Computed values

Q: What does ωB97M-V/SMD//B3LYP-D4 with no outer waters give for C₄H₅O₅⁻(aq) (singlet, protonated at alcohol O and carboxyl O; ligand, in any protonation state: L-malate)?
A: The intrinsic atomic orbital (IAO) charge of the most negative donor atom is -0.76 e and the net atomic charge of the most positive H from IAO population analysis is 0.428 e.

Task: estimate the DD-PBE0 on HSE06 geometries result for Fe on Ga's site next to Mg on Ga's site in wurtzite GaN (space group P63mc) (charge 0, spin 2, about Cs symmetry, nucleus: N with 1 Fe at 1.93 Å and 3 Ga at 1.96 to 1.98 Å, 1.93 Å from the atom with the most spin).
Answer: ¹⁴N isotropic hyperfine coupling constant 5.90 MHz, dipolar hyperfine coupling T of ¹⁴N (A∥ = A_iso + 2T) 1.39 MHz and net unpaired spin inside the atomic Voronoi polyhedron 0.144 electrons